First-principles data

Task: estimate the r2SCAN result for Si(OH)2F2 (space group P21/c).
Answer: density 2.93 g/cm³, energy above competing phases 38 meV/atom and cohesive energy 4.69 eV/atom

Task: estimate the r2SCAN result for KCuS (space group P4/nmm).
Answer: volume 20.3 Å³ per atom